Compound; Symmetry; System; Functional; Remark; Result; measured
CsBeCrF6; P21/m; -; r2SCAN meta-GGA; -; net moment 0.00 μB per atom; -
YAlN2; P4/mmm; -; GGA-PBEsol; -; mean electron mass 0.10 electron masses; -
Ga2Al2Sb3As; R3m; -; GGA-PBEsol; -; energy of formation -0.14 eV per atom; -
c-Si; -; -; GGA-PBEsol; -; bulk modulus 94 GPa; bulk modulus = 99 GPa (diamond)
ReSSe; R3m; -; PBE+D3(BJ); -; volume 17.9 Å³ per atom; -
Fe9PtNi2; P4/mmm; -; GGA-PBEsol; -; net moment 2.11 μB per atom; -
CdCr2Te4; Fd-3m; -; SevenNet-l3i5 (machine-learned potential); without LO-TO splitting; top optical phonon 230 cm⁻¹; -
Zr3Mn8Si; P3m1; ferromagnetic; GGA-PBEsol; -; "lattice constant a 4.777 Å; lattice constant c 7.930 Å; density 7.855 g/cm³; mean distance to the nearest neighbour 2.474 Å"; -
SrBiFeMnO6; R3; -4.5% strain applied along the [0001] axis; PBE+U; -; largest spin moment on one atom 4.162 μB; -
Al2ScN3; P3m1; -; vdW-DF2; -; mean electron mass 0.82 electron masses; -
NbMoTe4; -; 2D sheet, +0.5% in-plane biaxial strain; GGA-PBE; -; work function 4.82 eV; -
ordered Sn0.5Ge0.5; P3m1; -; GFN1-xTB (tight binding); -; "elastic constant C44 14.16 GPa; Poisson's ratio (Hill average) 0.408; Vickers hardness (empirical estimate) 1.755 GPa; longitudinal speed of sound in a polycrystal 3.653 km/s; transverse speed of sound in a polycrystal 1.443 km/s; elastic Debye temperature 159.4 K"; -
Tl2DyCuCl6; Fm-3m; -; GGA-PBEsol; -; energy of formation -1.36 eV per atom; -
omeiite (OsAs2); Pnnm; -; GGA-PBEsol; -; bulk modulus 186 GPa; -
HgZn2SeTe2; P3m1; biaxial ε_∥ = -1.2%, (0001) plane; Stillinger-Weber (force field); without LO-TO splitting; top optical phonon 309 cm⁻¹; -
CoFeN2; P-4m2; +2.4% biaxial strain in the (001) plane; GGA-PBEsol; -; strain normal to the (001) plane -3.224 %; -
TiW; P4/mmm; -; r2SCAN meta-GGA; -; volume 16.5 Å³ per atom; -
ordered Sc0.5In0.5N; R-3m; -2.25% strain applied along the [0001] axis; GGA-PBE; -; calculated band gap 2.00 eV; -
As2SeTe2; C2/m; -; PBEsol+D3(BJ); doubtful: it includes the strain energy of another functional's geometry; energy of formation 0.02 eV per atom; -
PtCoSi4; R-3m; -; DFT-LDA; -; density of states within about 0.2 eV of the Fermi level 0.201 states/eV per atom; -
wurtzite AlN; P63mc; +2.4% biaxial strain in the (11-20) plane, other dimensions held; GGA-PBEsol; -; "energy relative to the unstrained cell 16.97 meV/atom; mean in-plane stress, positive in tension 10.55 GPa"; -
ordered Ta0.5Nb0.5N; P3m1; 10 GPa; BLYP; -; density of states within about 0.4 eV of the Fermi level 0.326 states/eV per atom; -
Pt2TaSi; Pmc21; -; r2SCAN+SOC; -; density of states within about 0.2 eV of the Fermi level 0.431 states/eV per atom; -
Ti2GaS4; Fd-3m; 9 GPa; SevenNet-l3i5 (machine-learned potential); -; volume 17.6 Å³ per atom; -